Computed values

a Σ3 twist (110) grain boundary in Mo with S for its roomy atom; DFT (r2SCAN); segregation energy per defect: -0.99 eV; boundary energy: -0.0600 J/m²; excess volume: 0.660 Å
oxygen on the (111) face of silver; the mean of r²SCAN and BEEF-vdW; O adsorption energy at 1/4 ML: -0.35 eV; O adsorption energy from 1/4 to 1/2 ML: 0.6 eV; O adsorption energy from 1/2 to 1 ML: 1.60 eV; change in work function at 1/4 ML: 1.21 eV; upright O vibration at 1/4 ML: 373 cm⁻¹; energy of swapping the top two layers under oxygen: 0.00 eV/atom
B jump between O atoms bonded to the same Si⁴⁺ at a thick, roughened (001) Si/SiO2 interface (structure C, charge state +1, around site 34, Si-O-Si = 150° and 149°); r²SCAN (VASP, relaxed, arrangements: 6, force limit: 0.015); energy change in the hop: -1.64 eV
chemisorbed O on 1 ML Ir/Pt(111) strained by -3%; r²SCAN (VASP, free layers: 2, k points: 12, layers: 4); O adsorption energy at 1/4 ML: -2.12 eV; O adsorption energy from 1/4 to 1/2 ML: -1.55 eV